{"compound": "cubic CuSeTe", "space_group": "P213", "system": "substitutional phosphorus on the selenium site, x_P = 25%", "method": "vdW-DF", "DOS within ~0.4 eV of E_F [states/eV per atom]": 0.685}
{"compound": "monoclinic GaN2Sc (010) surface", "space_group": "Cm", "system": "6.7 Å thick", "method": "GGA-PBEsol", "valence band maximum below the vacuum level [eV]": 4.3}